Calculated properties

Formula  Space group  Case  Functional  Remark  Result
C1 Ge3 Si4  #215  -  GFN1-xTB (tight binding)  -  density of electronic states g(E) within roughly 0.4 eV on either side of the Fermi level 0.161 states/eV per atom
Hf1 Te2  #164  Te$_\text{i}^{0}$, 27 atoms per supercell  DFT (PBE)  -  density of electronic states g(E) within roughly 0.4 eV on either side of the Fermi level 0.344 states/eV per atom
(11-20)-oriented Hf1 Ti2 surface  #187  film thickness 4.7 Å  PW91  -  density of electronic states g(E) within roughly 0.2 eV on either side of the Fermi level 1.822 states/eV per atom
Ge4 Si1  #12  Va$_\text{Ge}^{0}$ (site 2 of 4), Si-rich case, periodic cell with 30 atoms  r2SCAN meta-GGA  doubtful: it includes the strain energy of another functional's geometry  defect formation energy 3.15 eV
Co2IrNiSi4  Pm  -  DFT (PBE)  -  density of electronic states g(E) within roughly 0.4 eV on either side of the Fermi level 0.420 states/eV per atom
Al2 Se1 Te1  #160  Va$_\text{Al}^{0}$ (next to 1 Al and 3 Te), 28 atoms per supercell  PBE+D3(BJ)  -  mean outward displacement of first-shell atoms from the defect site -0.665 Å; largest displacement of a host atom 1.055 Å
(100)-oriented C2 N5 Ti7 surface  #12  film thickness 9.4 Å  DFT (PBE)  doubtful: it includes the strain energy of another functional's geometry  specific surface energy 1.94 J m-2
(100)-oriented O4 Ti1 V1 surface  #113  film thickness 6.8 Å  r2SCAN meta-GGA  doubtful  density of electronic states g(E) within roughly 0.2 eV on either side of the Fermi level 0.212 states/eV per atom; near-E$_{F}$ spin polarization 99.04 %